Within r2SCAN meta-GGA, Mg2Cu3Ge (P63/mmc) is found to have a R at 589 nm of 62.14 %, a RI at 589 nm of 3.676, a 589 nm extinction coefficient of 4.120, a RI at 193 nm of 0.870 and a 193 nm extinction coefficient of 1.929.